{"compound": "a-Ga–Te (23 at.% Ga and 77 at.% Te)", "method": "r2SCAN+rVV10", "remark": "a learned potential made the glass", "density [g/cm³]": 5.462, "Young's modulus [GPa]": 22.4, "mean coordination": 2.85, "mean bond length [Å]": 2.728, "formation energy [eV/atom]": -0.120}
{"compound": "amorphous Si11Te59Se30", "method": "r2SCAN+rVV10", "remark": "a learned potential made the glass", "density [g/cm³]": 4.962, "Young's modulus [GPa]": 16.3, "mean coordination": 2.33, "mean bond length [Å]": 2.591, "formation energy [eV/atom]": -0.0397}
{"compound": "a-Ga0.16Si0.16Te0.68Ox", "method": "r2SCAN+rVV10", "remark": "a learned potential made the glass", "density [g/cm³]": 5.043, "Young's modulus [GPa]": 50.9, "mean coordination of the cations": 4.12, "mean bond length [Å]": 1.895, "formation energy [eV/atom]": -1.51}
{"compound": "a-Ge–Te–S (10 at.% Ge, 83 at.% Te and 7 at.% S)", "method": "r2SCAN+rVV10", "remark": "a learned potential made the glass", "density [g/cm³]": 5.437, "Young's modulus [GPa]": 19.0, "mean coordination": 2.40, "mean bond length [Å]": 2.735, "formation energy [eV/atom]": 0.0683}
{"compound": "a-Si–As–Se (12 at.% Si, 29 at.% As and 59 at.% Se)", "method": "r2SCAN+rVV10", "remark": "a learned potential made the glass", "density [g/cm³]": 3.997, "Young's modulus [GPa]": 14.8, "mean coordination": 2.53, "mean bond length [Å]": 2.378, "formation energy [eV/atom]": -0.174}
{"compound": "a-Ge–Te–S (21 at.% Ge, 40 at.% Te and 39 at.% S)", "method": "r2SCAN+rVV10", "remark": "a learned potential made the glass", "density [g/cm³]": 4.164, "Young's modulus [GPa]": 17.7, "mean coordination": 2.47, "mean bond length [Å]": 2.435, "formation energy [eV/atom]": -0.117}
{"compound": "a-Ge–As–Te (34 at.% Ge, 26 at.% As and 40 at.% Te)", "method": "r2SCAN+rVV10", "remark": "a learned potential made the glass", "density [g/cm³]": 5.261, "Young's modulus [GPa]": 26.8, "mean coordination": 2.94, "mean bond length [Å]": 2.596, "formation energy [eV/atom]": 0.0785}
{"compound": "a-Mg0.46Si0.38Sc0.16Ox", "method": "a learned potential", "density [g/cm³]": 2.902, "number density [atoms/nm³]": 82.06, "mean coordination of the cations": 4.707}
{"compound": "amorphous Co57B31Fe12", "method": "r2SCAN", "remark": "a learned potential made the glass", "density [g/cm³]": 7.884, "mean coordination": 11.9, "mean bond length [Å]": 2.354, "formation energy [eV/atom]": -0.0362}
{"compound": "a-Hf0.39Al0.32Ta0.29Ox", "method": "r2SCAN+rVV10", "remark": "a learned potential made the glass", "density [g/cm³]": 7.540, "Young's modulus [GPa]": 139, "mean coordination of the cations": 5.76, "mean bond length [Å]": 1.997, "formation energy [eV/atom]": -3.36}
{"compound": "a-HfSiOx (Hf:Si = 54:46)", "method": "r2SCAN+rVV10", "remark": "a learned potential made the glass", "density [g/cm³]": 5.881, "Young's modulus [GPa]": 97.5, "mean coordination of the cations": 5.11, "mean bond length [Å]": 1.927, "formation energy [eV/atom]": -3.32}
{"compound": "a-Si-O-N (N/(N+O) = 0.61)", "method": "r2SCAN+rVV10", "remark": "a learned potential made the glass", "density [g/cm³]": 2.824, "Young's modulus [GPa]": 185, "mean coordination of the cations": 4.01, "mean bond length [Å]": 1.707, "formation energy [eV/atom]": -1.67}
{"compound": "a-Sn0.56Mg0.24W0.2Ox", "method": "r2SCAN+rVV10", "remark": "a learned potential made the glass", "density [g/cm³]": 5.994, "Young's modulus [GPa]": 96.9, "mean coordination of the cations": 5.52, "mean bond length [Å]": 2.014, "formation energy [eV/atom]": -2.08}
{"compound": "Fe–Co–B amorphous alloy (48 at.% Fe, 39 at.% Co and 13 at.% B)", "method": "r2SCAN", "remark": "a learned potential made the glass", "density [g/cm³]": 7.903, "mean coordination": 12.4, "mean bond length [Å]": 2.492, "formation energy [eV/atom]": 0.0319}
{"compound": "Ta–Al–Si amorphous alloy (56 at.% Ta, 20 at.% Al and 24 at.% Si)", "method": "r2SCAN", "remark": "a learned potential made the glass", "density [g/cm³]": 11.37, "mean coordination": 11.9, "mean bond length [Å]": 2.857, "formation energy [eV/atom]": -0.208}
{"compound": "a-B0.6Li0.25Si0.15Ox", "method": "r2SCAN+rVV10", "remark": "a learned potential made the glass", "density [g/cm³]": 2.119, "Young's modulus [GPa]": 50.0, "mean coordination of the cations": 3.50, "mean bond length [Å]": 1.603, "formation energy [eV/atom]": -2.60}
{"compound": "a-Al0.71Si0.16Ba0.08Sr0.05Ox", "method": "r2SCAN+rVV10", "remark": "a learned potential made the glass", "density [g/cm³]": 3.284, "Young's modulus [GPa]": 104, "mean coordination of the cations": 4.75, "mean bond length [Å]": 1.972, "formation energy [eV/atom]": -3.20}
{"compound": "a-As–Sb–Se (33 at.% As, 16 at.% Sb and 51 at.% Se)", "method": "r2SCAN+rVV10", "remark": "a learned potential made the glass", "density [g/cm³]": 4.793, "Young's modulus [GPa]": 16.7, "mean coordination": 2.55, "mean bond length [Å]": 2.522, "formation energy [eV/atom]": -0.0668}
{"compound": "amorphous Fe55B20Co13Si12", "method": "r2SCAN", "remark": "a learned potential made the glass", "density [g/cm³]": 7.057, "mean coordination": 11.9, "mean bond length [Å]": 2.447, "formation energy [eV/atom]": -0.0640}
{"compound": "Ni–Ti–Hf amorphous alloy (54 at.% Ni, 27 at.% Ti and 19 at.% Hf)", "method": "r2SCAN", "remark": "a learned potential made the glass", "density [g/cm³]": 9.209, "mean coordination": 12.2, "mean bond length [Å]": 2.720, "formation energy [eV/atom]": -0.332}
{"compound": "a-Ge–Te–Se (9 at.% Ge, 21 at.% Te and 70 at.% Se)", "method": "r2SCAN+rVV10", "remark": "a learned potential made the glass", "density [g/cm³]": 4.620, "Young's modulus [GPa]": 14.2, "mean coordination": 2.25, "mean bond length [Å]": 2.473, "formation energy [eV/atom]": 0.0147}
{"compound": "amorphous Sb33Ge11Te31S25", "method": "r2SCAN+rVV10", "remark": "a learned potential made the glass", "density [g/cm³]": 5.130, "Young's modulus [GPa]": 23.4, "mean coordination": 2.68, "mean bond length [Å]": 2.686, "formation energy [eV/atom]": -0.0778}
{"compound": "amorphous Al40Hf30Ta30 oxide", "method": "r2SCAN+rVV10", "remark": "a learned potential made the glass", "density [g/cm³]": 6.999, "Young's modulus [GPa]": 125, "mean coordination of the cations": 5.52, "mean bond length [Å]": 1.971, "formation energy [eV/atom]": -3.30}
{"compound": "a-In0.64Sn0.29Zr0.07Ox", "method": "r2SCAN+rVV10", "remark": "a learned potential made the glass", "density [g/cm³]": 6.698, "Young's modulus [GPa]": 118, "mean coordination of the cations": 5.73, "mean bond length [Å]": 2.130, "formation energy [eV/atom]": -1.92}
{"compound": "a-B0.42Al0.28Ge0.22P0.08Ox", "method": "r2SCAN+rVV10", "remark": "a learned potential made the glass", "density [g/cm³]": 2.854, "Young's modulus [GPa]": 64.4, "mean coordination of the cations": 3.77, "mean bond length [Å]": 1.616, "formation energy [eV/atom]": -2.48}
{"compound": "a-Zn0.6Ga0.22Hf0.18Ox", "method": "r2SCAN+rVV10", "remark": "a learned potential made the glass", "density [g/cm³]": 6.437, "Young's modulus [GPa]": 108, "mean coordination of the cations": 4.70, "mean bond length [Å]": 1.996, "formation energy [eV/atom]": -2.16}
{"compound": "a-Nb0.43Zr0.41Al0.09Ta0.07Ox", "method": "r2SCAN+rVV10", "remark": "a learned potential made the glass", "density [g/cm³]": 5.151, "Young's modulus [GPa]": 110, "mean coordination of the cations": 5.97, "mean bond length [Å]": 2.034, "formation energy [eV/atom]": -3.20}
{"compound": "a-La0.44Al0.33Zr0.16Hf0.07Ox", "method": "r2SCAN+rVV10", "remark": "a learned potential made the glass", "density [g/cm³]": 5.574, "Young's modulus [GPa]": 100, "mean coordination of the cations": 5.97, "mean bond length [Å]": 2.250, "formation energy [eV/atom]": -3.59}
{"compound": "Mo–La amorphous alloy (73 at.% Mo and 27 at.% La)", "method": "r2SCAN", "remark": "a learned potential made the glass", "density [g/cm³]": 8.274, "mean coordination": 12.3, "mean bond length [Å]": 3.111, "formation energy [eV/atom]": 0.388}
{"compound": "a-Al0.32Si0.3B0.22Ba0.16Ox", "method": "r2SCAN+rVV10", "remark": "a learned potential made the glass", "density [g/cm³]": 3.032, "Young's modulus [GPa]": 56.5, "mean coordination of the cations": 4.44, "mean bond length [Å]": 1.968, "formation energy [eV/atom]": -3.05}
{"compound": "a-Ge–As–Te (27 at.% Ge, 20 at.% As and 53 at.% Te)", "method": "r2SCAN+rVV10", "remark": "a learned potential made the glass", "density [g/cm³]": 5.285, "Young's modulus [GPa]": 22.1, "mean coordination": 2.76, "mean bond length [Å]": 2.620, "formation energy [eV/atom]": 0.0699}
{"compound": "amorphous Hf58Ti34Sr8 oxide", "method": "r2SCAN+rVV10", "remark": "a learned potential made the glass", "density [g/cm³]": 7.214, "Young's modulus [GPa]": 123, "mean coordination of the cations": 6.17, "mean bond length [Å]": 2.102, "formation energy [eV/atom]": -3.57}